Computed values

Hf2GeSiO8 [I-4] by LAK (remark: doubtful) → orientationally averaged effective hole mass (harmonic average) 1.508 m₀
HfZrSn2O6 [P4/mmm] by r²SCAN (remark: doubtful) → CBM effective mass 0.27 m₀